Simulation summary

A hydrogen interstitial neighboring a niobium dopant on a hafnium site in monoclinic HfO2 (P21/c) (charge state 0) was studied in r2SCAN meta-GGA, where its ⟨q_Bader⟩ over 2 O atoms at 3.0 Å from the defect centre equals -1.29 e, its Bader partial charge q on one hafnium atom lying 3.2 Å from the defect center equals 2.65 e, its Bader partial charge q on one hafnium atom lying 3.4 Å from the defect center equals 2.65 e, its Bader partial charge q on one oxygen atom lying 3.5 Å from the defect center equals -1.35 e, its Bader partial charge q on one hafnium atom lying 3.6 Å from the defect center equals 2.65 e and its ⟨q_Bader⟩ over 2 Hf atoms at 3.7 Å from the defect centre equals 2.65 e.
Within r2SCAN meta-GGA, a hydrogen interstitial neighboring a tantalum dopant on a zirconium site in monoclinic ZrO2 (charge 0, atom: O with 1 Ta at 1.96 Å and 2 Zr at 2.11 to 2.22 Å, 2.0 Å from the defect) is found to have a ground-state q_Bader(O) of -1.26 e and a change in O Bader charge relative to the perfect crystal of 0.04 e.